vdW-DF2 run on Ta₂Se (P4/nmm, No. 129) finished: density of states within about 0.4 eV of the Fermi level = 0.634 states/eV per atom
r2SCAN+SOC run on ScRh₃Si₇ (R3̄c, No. 167), Sn at the Si position (9-fold site), 1 of 28 replaced finished: density of states within about 0.4 eV of the Fermi level = 0.191 states/eV per atom